Simulation summary

isolated neutral Mg–Kr atom pair, lowest electronic state found | scalar-relativistic r2SCAN | HOMO energy at 0.5 Å: -2.52 eV | HOMO energy at 0.6 Å: -1.40 eV | HOMO energy at 0.7 Å: -1.90 eV | HOMO energy at 0.8 Å: -3.10 eV | HOMO energy at 0.9 Å: -3.19 eV | HOMO energy at 1 Å: -3.31 eV
the gas-phase dissociative ionization e⁻ + SiH2=NH → SiH2 + NH⁺ + 2 e⁻, parent molecule: silanimine | r2SCAN-D4//ωB97X-D3(BJ) (remark: not checked against measurements; a ground state's spin is unsure) | thermochemical onset at 0 K: 18.34 eV
gaseous FeI2(CO), name: carbonyldiiodoiron | ωB97X-D3(BJ) | Fe partial atomic charge (Hirshfeld): 0.27 e | Hirshfeld charge on each I atom: -0.21 e | Hirshfeld fragment charge of CO: 0.16 e | Hirshfeld spin density on Fe: 3.59 | Hirshfeld N$_α$ − N$_β$ for each I atom: 0.18 | Hirshfeld spin population of the CO ligand: 0.04
protolytic ligand substitution of TaF$_5$(g) with (CH$_3$)$_3$CNH$_2$(g) that produces Ta((CH$_3$)$_3$CNH)F$_4$(g) and releases HF(g) | PBE0-D3(BJ)//ωB97X-D3(BJ) (remark: the same calculation in ωB97M-V missed its lab check on transition metals' reaction enthalpies) | molar reaction enthalpy Δ$_r$H at T = 298 K: 47.1 kJ/mol
amorphous InGaZnO_x (In/Ga/Zn molar ratio 2/1/1), Zn atom (bonded to 4 O at 1.89 to 2.16 Å), defect-free, quenched sample 2 | DFT-r2SCAN (remark: such values missed their lab check; a learned potential made the glass) | ⁶⁷Zn NMR quadrupolar coupling parameter C_Q: 31.4 MHz | η$_Q$: 0.26
reaction 3 Ir(acac)(CO)2(g) + 10 SiH3Cl(g) → Ir3Si5(s) + 3 CH3C(O)CHCCH2(g) + 5 SiCl2(g) + 3/2 CO2(g) + 9/2 CO(g) + 15 H2(g) + 3/2 H2O(g), acac: acetylacetonate | ωB97M(2) with measured sublimation enthalpies and rev-vdW-DF2's formation energy of the solid (remark: the same calculation in ωB97M-V missed its lab check) | enthalpy of reaction at 298 K: 9.92 eV
amorphous InGaZnO_x (In/Ga/Zn molar ratio 1/1/2), O atom (bonded to 2 Ga and 1 Zn at 1.83 to 2.00 Å), defect-free, quenched sample 1 | DFT-r2SCAN (remark: such values missed their lab check; a learned potential made the glass) | nuclear quadrupole coupling constant C_Q of ¹⁷O: 4.76 MHz | η$_Q$: 0.68
AlN(0001) with 75% of the top-layer Al atoms terminated by NH$_2$ and 25% by NH$_3$, etch step *Al + *NH2 + HCl(g) → *Al-Cl + NH3(g) (HCl turning NH2 into NH3), 1.00 nm² cell | rev-vdW-DF2//r2SCAN+rVV10 (remark: not checked against measurements; the polar slab has an unscreened field) | ΔE$_{rxn}$ (separated reactants → separated products, best site found): -1.05 eV | reaction energy ΔE$_r$ (free reactants to adsorbed products, desorption excluded): -0.98 eV
polar orthorhombic (Pca21) HfO2 with Ce on 9.38% of the cation sites, stress-free, one quasi-random Hf29Ce3O64 cell, uniform polarization reversal with oxygen crossing the cation planes, through Pbcm | DFT-PBEsol (remark: not checked against measurements) | ferroelectric switching barrier: 163.5 meV per formula unit | energy of the switched state relative to the initial state, with the dopant sites unchanged: -0.2 meV per formula unit | spontaneous polarization P$_s$ (half the switched charge along c): 70.5 μC/cm2
SiO$_2$ on 4H-SiC(0001) and (000-1) (model 2), C atom (bonded to 4 Si at 1.89 to 1.94 Å; 1.9 Å from the defect's centre; 1.3 Å into the 4H-SiC from the interface at the Si face (0001) of 4H-SiC) at a Si dangling bond (backed by three C) (charge 0; spin moment 1 μB; 0.8 Å into the 4H-SiC from the interface at the Si face (0001) of 4H-SiC) in a stack | r2SCAN ΔSCF on HSE06 geometries (remark: atoms' shifts narrowly missed their lab check; one small model of the interface; the mean of any spin-split line) | ΔE$_B$(C 1s) relative to the mean E$_B$ inside the 4H-SiC without the defect: 0.26 eV
h-BN-like AlN with 4.17% Y substitution on the cation sublattice, layers constrained to be planar, stress-free, one quasi-random Al46Y2N48 cell | HSE06 on r2SCAN+rVV10 geometries (remark: not checked against measurements) | VBO vs. wurtzite phase, anion-site alignment: 1.22 eV | ΔE$_c$ relative to wurtzite (anion-aligned): 0.25 eV
cyclo-CH$_2$CH$_2$CH$_2$CHCHCH adsorbed on Ni(111) | rev-vdW-DF2 | shortest C-Ni distance (adsorbate C, surface Ni): 1.99 Å | largest C-C bond length inside the adsorbate: 1.52 Å
surface-hydroxylated m-HfO$_2$($\bar{1}$11) (2.3 OH_t and 2.3 OH_br per nm²), C atom (bonded to 3 H and C) of intact adsorbed EtCOOH, coverage 0.76 per nm² | PBEsol ΔSCF on r2SCAN+rVV10 geometries (remark: not checked against measurements; at best metastable, as a reacted form is lower) | core-level C 1s binding-energy shift (relative to C bonded to 3 H and C in gaseous EtCOOH): -0.64 eV
Cu$_2$O(100) surface bearing 5.6 bridging OH groups per nm², representing the native oxide of copper, reaction [C4H10O3P]* + Ru(tmm)(CO)3 → [C4H10O3P]Ru(tmm)(CO)2* + CO (Ru(tmm)(CO)3 = tricarbonyl(trimethylenemethane)ruthenium) at a full inhibitor layer of butylphosphonic acid (bound by BuPO3H2 + OH* → PC4H10O3* + H2O; 5.6 per nm²), 1.43 nm² cell, gas at 10 Pa | transition-state theory on r2SCAN+rVV10 (remark: not checked against measurements; from a constrained structure, not a true saddle; with estimated vibrations) | Arrhenius activation energy referenced to the adsorbed state at 250 °C: 7.03 eV | log10(A / s⁻¹) for the reaction from the adsorbed state at 250 °C: 12.9 | log10 of the first-order rate constant for reaction of the adsorbed species, in s⁻¹, at 250 °C: -54.8 | log10 of the reactive uptake coefficient at 250 °C: -69.9
a-SiO$_2$ (4.1 OH/nm²), RuO4 adsorbed on a full inhibitor layer of 2,2,6,6-tetramethyl-3,5-heptanedione (enol) (bound by Hthd + OH* → C11H19O2* + H2O; 1.4 per nm²), 1.45 nm² cell | transition-state theory on rev-vdW-DF2//r2SCAN+rVV10 (remark: not checked against measurements; one patch of a glass that a learned potential made; the reference layer relaxed to a lower form; the slab has a lower form; with estimated vibrations) | 150 °C rate constant for desorption as the intact molecule, as log10(k/s⁻¹): 12.7
gas-phase reaction HfCpBr3 → HfCpBr2 + Br | a collision-limit estimate on PBE0-D3(BJ) (remark: not checked against measurements) | log10 of an upper bound on the high-pressure rate constant in s⁻¹ at 200 °C: -28.9 | log10 of an upper bound on the high-pressure rate constant in s⁻¹ at 300 °C: -20.9 | log10 of an upper bound on the high-pressure rate constant in s⁻¹ at 400 °C: -15.3